Calculated properties

Formula  Space group  Method  Result
Pb3S2Se  No. 63  optB88-vdW  hole eff. mass (directional harmonic avg.) 0.124 m_e
AlZnAsO  No. 29  PBEsol  hole eff. mass (directional harmonic avg.) 0.642 m_e; GH 34.25 GPa; VRH Young's modulus 90.63 GPa; isotropic Poisson ratio (VRH) 0.323; polycrystalline longitudinal elastic wave velocity vl 5.292 km/s